{"formula": "hexagonal Ag6Ga4Sr", "sg": "P-6m2", "xc": "r2SCAN", "4d orbital population per Ag atom (occupied states)": 9.8, "Ag 4d-band center vs. EF (occupied states) [eV]": -5.26, "4s orbital population per Ga atom (occupied states)": 1.4, "Ga 4s-band center vs. EF (occupied states) [eV]": -6.43, "4p orbital population per Ga atom (occupied states)": 2.6, "Ga 4p-band center vs. EF (occupied states) [eV]": -3.05}
{"formula": "cubic HfIrRhTi", "sg": "F-43m", "xc": "r2SCAN", "5d orbital population per Ir atom (occupied states)": 7.9, "Ir 5d-band center vs. EF (occupied states) [eV]": -3.89}
{"formula": "C3H2AgN3O2", "sg": "P21/c", "xc": "r²SCAN+rVV10", "4d orbital population per Ag atom (occupied states)": 9.9, "band center ε_4d − E_VBM of occupied Ag states [eV]": -2.09, "2p orbital population per C atom (occupied states)": 2.1, "band center ε_2p − E_VBM of occupied C states [eV]": -6.27, "2p orbital population per O atom (occupied states)": 4.6, "band center ε_2p − E_VBM of occupied O states [eV]": -4.49}
{"formula": "orthorhombic Ce3Ni4Si4", "sg": "Immm", "xc": "r2SCAN", "5d orbital population per Ce atom (occupied states)": 2.5, "Ce 5d-band center vs. EF (occupied states) [eV]": -2.55, "4f orbital population per Ce atom (occupied states)": 1.0, "Ce 4f-band center vs. EF (occupied states) [eV]": -0.70, "3d orbital population per Ni atom (occupied states)": 8.8, "Ni 3d-band center vs. EF (occupied states) [eV]": -2.19}